Computed values

formula  case  theory  remark  result
ethylenediamine-assisted hydrolysis of the Si–O bond in the low-k organosilicate cluster model Si(OSiH₃)₂(CH₃)–OSiH₃ in aqueous solution  plus 3 explicit H2O, etchant conc. 1 M, proceeding associatively  r2SCAN-D4/SMD//B3LYP-D4  this method missed its lab check; the change with temperature is unreliable  log10 of the Eyring rate per bond in s⁻¹ (80 °C, 1 mol/L of etchant) 2.9
aqueous cleavage of the Sn-O bond of Sn(OH)3-OGa(OH)2(H2O) (a cluster model of an oxide of In, Ga, Zn or Sn, such as IGZO or ITO) by HF with H3O⁺  microsolvated by 3 additional H2O, c(preassociated etchant) = 1 mol/L, entering ligand first adds to the metal center  LC-ωPBE-D3(BJ)/SMD//B3LYP-D4  this method missed its lab check; the change with temperature is unreliable; the metal has fewer neighbors than in many solids, so may react far more easily than its film; the metal may hold too few waters; ωB97M-V's barriers on metals are below measured ones; forms with a further bridge, which can be much lower, were left out  log10 of the Eyring rate per bond in s⁻¹ (80 °C, 1 mol/L of preassociated etchant) 4.5
the aqueous cleavage of the Ge-Si bond of Ge(SiH3)2(OH)-SiH3 (a cluster model of SiGe) by OH⁻  3 further explicit waters, etchant at 1 mol/L, direct path with no adduct  ωB97M-V/C-PCM//B3LYP-D4  this method missed its lab check; the change with temperature is unreliable; ωB97M-V's barriers for Ge and SiGe are far above those from measured etch rates  log10 of the Eyring rate per bond in s⁻¹ (80 °C, 1 mol/L of etchant) -1.1
aqueous GaF₂(H₂O)-OGa(OH)₂(H₂O) + H₂O₂ reaction (Ga–O cleaved, etchant O–O bond preserved, Ga₂O₃ cluster model)  extra explicit waters: 3, etchant: 1 M, path: new group binds to the metal first  LC-ωPBE-D3(BJ)/SMD//B3LYP-D4  this method missed its lab check; the change with temperature is unreliable; the metal has fewer neighbors than in many solids, so may react far more easily than its film; the metal may hold too few waters; ωB97M-V's barriers on metals are below measured ones; forms with a further bridge, which can be much lower, were left out  log10 of the Eyring rate per bond in s⁻¹ (80 °C, 1 mol/L of etchant) 4.9
breaking of the P–O linkage by the OH⁻ ion in water for phosphosilicate glass modeled as the PO(OH)₂-OSi(OH)₃ cluster  reactants plus 3 explicit H2O, etchant conc. 1 M, direct non-adduct route  LC-ωPBE-D3(BJ)/SMD//B3LYP-D4  this method missed its lab check; the change with temperature is unreliable  log10 of the Eyring rate per bond in s⁻¹ (80 °C, 1 mol/L of etchant) -7.5
rupture of the Al–O linkage of Al(OH)₂(H₂O)-OAl(OH)₂(H₂O) (a molecular model of Al₂O₃) in water on attack by HO₂⁻ (whose O–O linkage stays intact)  extra explicit waters: 3, etchant: 1 M, path: new group binds to the metal first  PBE0-D3(BJ)/SMD//B3LYP-D4  this method missed its lab check; the change with temperature is unreliable; the metal has fewer neighbors than in many solids, so may react far more easily than its film; the metal may hold too few waters; ωB97M-V's barriers on metals are below measured ones; forms with a further bridge, which can be much lower, were left out  log10 of the Eyring rate per bond in s⁻¹ (80 °C, 1 mol/L of etchant) 4.7
the aqueous cleavage of the B-O bond of B(OH)2-OSi(OH)3 (a cluster model of borosilicate glass) by HF with H3PO4  3 further explicit waters, etchant at 1 mol/L, its parts already together, associative path  r2SCAN-D4/SMD//B3LYP-D4  this method missed its lab check; the change with temperature is unreliable  log10 of the Eyring rate per bond in s⁻¹ (80 °C, 1 mol/L of preassociated etchant) 5.1; log10 of the Eyring rate per bond in s⁻¹ (160 °C, 1 mol/L of preassociated etchant) 4.4
NH₃-induced splitting of the Si–N bond in a water-solvated silicon nitride cluster (Si(NHSiH₃)₂F-NHSiH₃)  plus 3 explicit H2O, etchant conc. 1 M, proceeding associatively  r2SCAN-D4/SMD//B3LYP-D4  this method missed its lab check; the change with temperature is unreliable; ωB97M-V's Si-N barriers are far below those from measured etch rates  log10 of the Eyring rate per bond in s⁻¹ (80 °C, 1 mol/L of etchant) -0.1
Si-Si bond-breaking attack of NH₂O⁻(aq) on the Si(SiH₃)₂(OH)-SiH₃ cluster model of silicon  plus 3 explicit H2O, etchant conc. 1 M, proceeding associatively  r2SCAN-D4/SMD//B3LYP-D4  this method missed its lab check; the change with temperature is unreliable  log10 of the Eyring rate per bond in s⁻¹ (80 °C, 1 mol/L of etchant) 5.2
breaking of the silicon-silicon bond in Si(SiH₃)F₂-SiH₃ (a molecular model of silicon) by HF under aqueous conditions  no further explicit waters, etchant at 1 mol/L, direct path with no adduct  DLPNO-CCSD(T)/CBS//B3LYP-D4 plus ωB97M-V/SMD solvation  this method missed its lab check; the change with temperature is unreliable  log10 of the Eyring rate per bond in s⁻¹ (80 °C, 1 mol/L of etchant) -14.7
HF attack on a Ga(OH)F(H₂O)-OGa(OH)₂(H₂O) cluster representing Ga₂O₃ with Ga–O bond rupture in aqueous medium  extra explicit waters: 3, etchant: 1 M, path: new group binds to the metal first  ωB97M-V/C-PCM//B3LYP-D4  this method missed its lab check; the change with temperature is unreliable; the metal has fewer neighbors than in many solids, so may react far more easily than its film; the metal may hold too few waters; ωB97M-V's barriers on metals are below measured ones; forms with a further bridge, which can be much lower, were left out  log10 of the Eyring rate per bond in s⁻¹ (80 °C, 1 mol/L of etchant) 6.6
the aqueous cleavage of the Ge-H bond of GeH2(GeH3)-H (a cluster model of germanium) by water  3 further explicit waters, in pure water, direct path with no adduct  ωB97M-V/C-PCM//B3LYP-D4  this method missed its lab check; the change with temperature is unreliable; ωB97M-V's barriers for Ge and SiGe are far above those from measured etch rates  log10 of the Eyring rate per bond in s⁻¹ (80 °C, in pure water) -18.1; log10 of the Eyring rate per bond in s⁻¹ (160 °C, in pure water) -13.9
the aqueous cleavage of the Si-Ge bond of SiH2(OH)-GeH3 (a cluster model of SiGe) by HF  3 further explicit waters, etchant at 1 mol/L, associative path  ωB97M-V/C-PCM//B3LYP-D4  this method missed its lab check; the change with temperature is unreliable; ωB97M-V's barriers for Ge and SiGe are far above those from measured etch rates  log10 of the Eyring rate per bond in s⁻¹ (80 °C, 1 mol/L of etchant) 1.3
the aqueous cleavage of the Si-O bond of SiF3-OSi(OSiH3)3 (a cluster model of SiO2) by F⁻  3 further explicit waters, etchant at 1 mol/L, associative path  ωB97M-V/C-PCM//B3LYP-D4  this method missed its lab check; the change with temperature is unreliable  log10 of the Eyring rate per bond in s⁻¹ (80 °C, 1 mol/L of etchant) 6.3
H₂PO₄⁻-promoted Si–O bond hydrolysis of the SiO₂ cluster model Si(OH)F₂-OSiH₃ in water  plus 3 explicit H2O, etchant conc. 1 M, proceeding associatively  PBE0-D3(BJ)/SMD//B3LYP-D4  this method missed its lab check; the change with temperature is unreliable  log10 of the Eyring rate per bond in s⁻¹ (80 °C, 1 mol/L of etchant) 6.1; log10 of the Eyring rate per bond in s⁻¹ (160 °C, 1 mol/L of etchant) 5.5
H₃O⁺-promoted hydrolysis of the Si–N bond of the Si3N4 model cluster Si(NHSiH₃)F₂-NHSiH₃ in water  plus 3 explicit H2O, etchant conc. 1 M, proceeding associatively  ωB97M-V/C-PCM//B3LYP-D4  this method missed its lab check; the change with temperature is unreliable; ωB97M-V's Si-N barriers are far below those from measured etch rates  log10 of the Eyring rate per bond in s⁻¹ (80 °C, 1 mol/L of etchant) 3.5; log10 of the Eyring rate per bond in s⁻¹ (160 °C, 1 mol/L of etchant) 3.6
HCl-induced splitting of the Si–N bond in a water-solvated silicon nitride cluster (Si(OH)₃-NHSiH₃)  associative reaction path, 1 M etchant as a preformed complex, 3 added explicit waters  r2SCAN-D4/SMD//B3LYP-D4  this method missed its lab check; the change with temperature is unreliable; ωB97M-V's Si-N barriers are far below those from measured etch rates  log10 of the Eyring rate per bond in s⁻¹ (80 °C, 1 mol/L of preassociated etchant) 4.3
the aqueous cleavage of the Si-O bond of Si(OSiH3)2(CH3)-OSiH3 (a cluster model of a low-k organosilicate) by water (helped by NH4⁺)  3 further explicit waters, etchant at 1 mol/L, associative path  PBE0-D3(BJ)/SMD//B3LYP-D4  this method missed its lab check; the change with temperature is unreliable  log10 of the Eyring rate per bond in s⁻¹ (80 °C, 1 mol/L of etchant) -5.9
aqueous wet-etch step in which H₃PO₄ breaks the Ge-H bond of GeH(GeH₃)₂-H (a cluster model for germanium)  reactants plus 3 explicit H2O, etchant conc. 1 M, direct non-adduct route  PBE0-D3(BJ)/SMD//B3LYP-D4  this method missed its lab check; the change with temperature is unreliable; ωB97M-V's barriers for Ge and SiGe are far above those from measured etch rates  log10 of the Eyring rate per bond in s⁻¹ (80 °C, 1 mol/L of etchant) -10.0; log10 of the Eyring rate per bond in s⁻¹ (160 °C, 1 mol/L of etchant) -7.6
aqueous Ge–H oxidation of germanium, modeled as a GeH(GeH₃)₂-H cluster, with H₂SO₅ as the oxidant  3 additional explicit water molecules, 1 M preassociated etchant, single-step oxidation  ωB97M-V/C-PCM//B3LYP-D4  this method missed its lab check; the change with temperature is unreliable; B3LYP-D4 and ωB97M-V disagree, so the saddle may be misplaced; probably too high, as this functional overestimates saddles with a long O-O bond; ωB97M-V's barriers for Ge and SiGe are far above those from measured etch rates  log10 of the Eyring rate per bond in s⁻¹ (80 °C, 1 mol/L of preassociated etchant) -10.8; log10 of the Eyring rate per bond in s⁻¹ (130 °C, 1 mol/L of preassociated etchant) -8.9
breaking of the germanium–germanium bond in Ge(GeH₃)(OH)₂-GeH₃ (a molecular model of germanium) by HF-assisted reaction with liquid water  reactants plus 3 explicit H2O, etchant conc. 1 M, direct non-adduct route  LC-ωPBE-D3(BJ)/SMD//B3LYP-D4  this method missed its lab check; the change with temperature is unreliable; ωB97M-V's barriers for Ge and SiGe are far above those from measured etch rates  log10 of the Eyring rate per bond in s⁻¹ (80 °C, 1 mol/L of etchant) -12.7
aqueous Si–Ge oxidation reaction between H₂SO₅ and the SiH₂(GeH₃)–GeH₃ molecular cluster model of SiGe  3 additional explicit water molecules, 1 M preassociated etchant, single-step oxidation  ωB97M-V/C-PCM//B3LYP-D4  this method missed its lab check; the change with temperature is unreliable; ωB97M-V's barriers for Ge and SiGe are far above those from measured etch rates  log10 of the Eyring rate per bond in s⁻¹ (80 °C, 1 mol/L of preassociated etchant) -10.6; log10 of the Eyring rate per bond in s⁻¹ (130 °C, 1 mol/L of preassociated etchant) -8.7
H₃O⁺-assisted hydrolysis of Si(OH)₃–CH₃ (a cluster mimicking low-k organosilica) at the Si–C bond in water  3 additional explicit water molecules, 1 M etchant, dissociative pathway  PBE0-D3(BJ)/SMD//B3LYP-D4  this method missed its lab check; the change with temperature is unreliable; probably too high, as the hydronium must stay beside the bond  log10 of the Eyring rate per bond in s⁻¹ (80 °C, 1 mol/L of etchant) -13.6; log10 of the Eyring rate per bond in s⁻¹ (160 °C, 1 mol/L of etchant) -10.6
aqueous cleavage of the Al-N bond of [Al(OH)3-NH2]⁻ (a cluster model of AlN in an alkali) by water  hydrolysis in pure water, 3 additional explicit water molecules  LC-ωPBE-D3(BJ)/SMD//B3LYP-D4  this method missed its lab check; the change with temperature is unreliable; the metal has fewer neighbors than in many solids, so may react far more easily than its film; the metal may hold too few waters; ωB97M-V's barriers on metals are below measured ones  log10 of the Eyring rate per bond in s⁻¹ (80 °C, in pure water) 11.8; log10 of the Eyring rate per bond in s⁻¹ (160 °C, in pure water) 12.3